DFT results

SnCaSeS (Pmm2, orthorhombic)
functional: r2SCAN+rVV10
gap slope with pressure: -106 meV/GPa
calculated gap slope with log volume: 5.15 eV
calculated least direct gap slope with log volume: 7.38 eV
hydrostatic bulk modulus: 48.4 GPa

Ti(SO4)2·2H2O (P2_1/c, monoclinic)
functional: r2SCAN+rVV10
electrons per atom (filled shells, O 2p): 4.9
band centre from the valence band top (filled shells, O 2p): -3.08 eV

Pd2Se3 (Pbcn, orthorhombic)
functional: DFT (r2SCAN)
plasma frequency: 3.25 eV
rms Fermi velocity: 3.97 ×10⁵ m/s
resistivity times mean free path: 19.8 ×10⁻¹⁶ Ω m²
lowest plasma frequency: 3.03 eV
highest plasma frequency: 3.45 eV
resistivity times mean free path along best axis: 17.3 ×10⁻¹⁶ Ω m²

Al2InAuBa (I4mm, tetragonal)
functional: DFT (r2SCAN)
nearest neighbours (Au–Al): 2.60 Å
nearest neighbours (In–Al): 2.85 Å
nearest neighbours (Ba–In): 3.49 Å

K2LaPuS4 (P2/m)
functional: r2SCAN+rVV10
net moment: 0.62 μB/atom

Al2SbTe4 (P4/nnc, tetragonal)
functional: r2SCAN+rVV10 shifted to the HSE06 gap
refractive index at 589 nm (across c): 4.66
refractive index at 589 nm (along c): 3.40

Mg3LaP3 (R-3, rhombohedral)
functional: DFT (r2SCAN)
hole mass (in the ab plane): 1.2 m_e
hole mass (along c): 0.27 m_e

Sm-123 (samarium barium copper oxide)
functional: DFT (r2SCAN)
mean Bader charge (Ba): 1.56 e
mean Bader charge (Sm): 2.19 e
mean Bader charge (Cu): 1.11 e
mean Bader charge (O): -1.23 e

Pd3YLa (Cmcm, orthorhombic)
functional: DFT (r2SCAN)
interband ε2 (0.5 eV): 66
interband ε2 (0.75 eV): 36
interband ε2 (1 eV): 22
interband ε2 (1.25 eV): 19
interband ε2 (1.5 eV): 16
interband ε2 (2 eV): 15

SrFeF5 (Cm)
functional: r2SCAN+U
energy of formation: -3.30 eV/atom

NH4MnPO4·H2O (Pnma, orthorhombic)
functional: r2SCAN+U+rVV10
quadrupole coupling size (Mn): 7.35 MHz
highest NQR line (Mn): 1.97 MHz
field gradient Vzz (P): -1.65 ×10²¹ V/m²
field gradient's asymmetry (P): 0.92

MnV2B2 (Immm, orthorhombic)
functional: DFT (r2SCAN)
interband ε2 (0.5 eV): 73
interband ε2 (0.75 eV): 63
interband ε2 (1 eV): 43
interband ε2 (1.25 eV): 38
interband ε2 (1.5 eV): 36
interband ε2 (2 eV): 21

NaRbI2 (R-3m, rhombohedral)
functional: r2SCAN+rVV10
nearest neighbours (Na–I): 3.26 Å
nearest neighbours (Rb–I): 3.60 Å

GdCo12B6 (R-3m)
functional: DFT (r2SCAN)
electrons per atom (filled shells, B 2p): 2.7
band centre from the Fermi level (filled shells, B 2p): -4.41 eV

Ga8Rh3Dy3 (Immm, orthorhombic)
functional: DFT (r2SCAN)
elastic constant (C44): 51.6 GPa
elastic constant (C55): 76.9 GPa
elastic constant (C66): 56.8 GPa

Nb2Ta3B6 (Cmmm, orthorhombic)
functional: DFT (r2SCAN)
nearest neighbours (B–B): 1.80 Å
nearest neighbours (Nb–B): 2.37 Å
nearest neighbours (Ta–B): 2.39 Å